Calculated properties

crystal, case, functional, remark, minimum formation energy across sites in the -1 charge state (O–H configuration with two electrons trapped nearby) [eV]
interstitial H in a non-crystalline In-W-Zn mixed oxide (In:W:Zn = 3:1:2 by moles of metal), "model 5 (155 atoms/cell), Fermi level at E_C, reservoir ½H₂", DD-PBE0, a learned potential made the glass; not checked against measurements; includes a lasting rearrangement of the glass, -1.82